Calculated properties

[HSE06 on r2SCAN+rVV10 geometries] a free-standing (100) film of 6 cation layers cut from antipolar orthorhombic (Pbca) HfO2, indexed on a 10.0 × 5.2 × 5.0 Å cell, in-plane lattice relaxed, with areas as cut, bare (remark: not checked against measurements): surface energy γ (mean of both faces) = 1.93 J/m², energy measured from that of the bulk P21/c monoclinic structure = 586.2 meV per cation, E(parent bulk) − E(monoclinic P21/c bulk) = 57.8 meV per cation, unsigned vacuum potential jump ΔV_vac between opposite faces = 0.00 eV
[PBEsol on r2SCAN+rVV10 geometries] unsupported 5-cation-layer ZrO₂ (111) slab cleaved from the monoclinic P21/c phase, uncapped, biaxial strain: -1.5% (remark: not checked against measurements): surface energy γ (mean of both faces, relative to the equally strained crystal) = 1.23 J/m², ΔE vs. unstrained bulk m-phase (P21/c) = 380.9 meV per cation, E_bulk(parent crystal, same strain) − E_bulk(monoclinic P21/c, unstrained) = 13.0 meV per cation, unsigned vacuum potential jump ΔV_vac between opposite faces = 0.00 eV
[r2SCAN on r2SCAN+rVV10 geometries] a free-standing (010) film of 2 cation layers cut from polar orthorhombic (Pca21) Hf0.5Zr0.5O2, polar axis c, Hf and Zr in alternate planes, with 2 × (O replaced by 2 F) on each face per 27 Å² cell (remark: not checked against measurements; it may have no barrier to the lower form; only metastable): surface energy γ (mean of both faces, relative to the crystal and free HF and H2O at 0 K) = -1.02 J/m², energy with respect to the bulk monoclinic (P21/c) phase and isolated HF and H₂O molecules at 0 K = -792.9 meV per cation, unsigned vacuum potential jump ΔV_vac between opposite faces = 0.00 eV